Calculated properties

bare (001) surface of C54-TiSi₂, surface Ti atom (bonded to 8 Si, and to N of the adsorbate; 0.1 Å below the adsorbate-free surface's top heavy atom) beside reacted N2O (split into N2 (on Ti) and O (on Si and Ti)), coverage 0.64 per nm² by RPBE ΔSCF on r2SCAN+rVV10 geometries (remark: its lab check passed, but had no case like this; the thin slab distorts; the surface is metastable, as it has a lower form; other products may be lower) => core-level Ti 2p3/2 binding-energy shift (relative to the substrate's own line) 0.25 eV
pristine TiN (100) facet, surface Ti atom (bonded to 5 N and H; 0.1 Å below the adsorbate-free surface's top heavy atom) beside intact adsorbed Ta(NMe2)5, coverage 0.86 per nm² by RPBE ΔSCF on r2SCAN+rVV10 geometries (remark: its lab check passed, but had no case like this) => core-level Ti 2p3/2 binding-energy shift (relative to the substrate's own line) -0.02 eV
TiO₂(001) (anatase, hydroxylated, terminal OH at 4.7 nm⁻²), surface Ti atom (bonded to 4 O, and to N of the adsorbate; 1.5 Å below the adsorbate-free surface's top heavy atom) beside the adsorbed product of the step OH* + aniline → NHPh* + H2O, coverage 0.78 per nm² by PBEsol ΔSCF on r2SCAN+rVV10 geometries (remark: the real surface's full reconstruction is left out; the product may have lower forms; less sure for a transition metal in a compound) => core-level Ti 2p3/2 binding-energy shift (relative to the substrate's own line) -0.97 eV
Ru(0001) surface with a 1/4 ML p(2×2) oxygen adlayer in hcp hollow sites, Ti atom (bonded to 4 N, and to O of the surface) of intact adsorbed Ti(NMe2)4, coverage 0.99 per nm² by PBEsol ΔSCF on r2SCAN+rVV10 geometries (remark: not checked against measurements; less sure for a transition metal in a compound) => core-level Ti 2p3/2 binding-energy shift (relative to Ti bonded to 4 N in gaseous Ti(NMe2)4, after adding the adsorbate-free surface's work function) 0.26 eV
β-Si₃N₄(0001) termination carrying 6.0 NH₂ + 6.0 NH per nm², Ti atom (in C6H18N3Ti; bonded to 3 N, and to N of the surface) of the adsorbed product of the step N-H* + Ti(NMe2)4 → N-Ti(NMe2)3* + HNMe2, coverage 0.67 per nm² by PBEsol ΔSCF on r2SCAN+rVV10 geometries (remark: not checked against measurements; the product may have lower forms; less sure, as electrons probably drifted into a level that the hole pulls down; less sure for a transition metal in a compound) => core-level Ti 2p3/2 binding-energy shift (relative to Ti bonded to 4 N in gaseous Ti(NMe2)4) -0.62 eV